First-principles data

Crystal & Case & Theory & Remark & Result \\
\hline
H-terminated Ge(001)-(2×1) & reaction SiCl2(g) + H* → SiHCl2* (insertion in a surface bond) at a surface Ge atom, in-plane supercell area 2.56 nm² & HSE06-D3(BJ)//r2SCAN+rVV10 & not checked against measurements & energy barrier measured from the adsorbed state 0.64 eV; TS energy vs. separated reactants -0.22 eV; reverse barrier 2.11 eV; ΔE‡_overall, largest rise from any state to a subsequent one 0.64 eV \\
bare Mo(110) surface & bis(tert-butylimido)bis(dimethylamido)molybdenum adsorbed on a full inhibitor layer of trimethoxy(propyl)silane (bound by Si(nPr)(OMe)3 → SiC5H13O2* + CH2O* + ½ H2; 2.0 per nm²), less one molecule per cell,, lateral cell area 1.54 nm², under 10 Pa of gas & transition-state theory on rev-vdW-DF2//r2SCAN+rVV10 & not checked against measurements; it binds more strongly between the inhibitors; rates may be too high at low temperature; with estimated vibrations & log10(θ) at adsorption-desorption equilibrium for the intact molecule, 250 °C, reactions ignored -6.6 \\
amorphous InGaZnO4 of low density (4.75 g/cm³) & O atom (bonded to 2 In and 1 Ga; 2.85 Å from the defect) at an O vacancy (charge +2; the missing O was bonded to 1 In and 2 Ga; nearest metals In at 2.0 Å, Ga at 2.7 Å, Ga at 3.0 Å, Ga at 3.2 Å and Ga at 3.7 Å) & r2SCAN & such values missed their lab check; a learned potential made the glass; includes a lasting rearrangement of the glass & ¹⁷O quadrupolar coupling constant C_Q 6.38 MHz; EFG tensor asymmetry 0.57 \\
single Y adatom on suspended graphene containing a H-passivated divacancy, one H on each of its 4 edge atoms & - & RPBE on r2SCAN+rVV10 geometries & the same calculation in r2SCAN+rVV10 missed its lab check & E_sheet + E_free atom − E_sheet+atom at the most stable site 2.06 eV; saddle-point energy for passing through, measured from the free-atom limit -0.15 eV; relative energy of the deepest site (zero: adatom on pristine sheet) -1.11 eV; energy of the penetration transition state referenced to the adatom on the pristine sheet 0.80 eV \\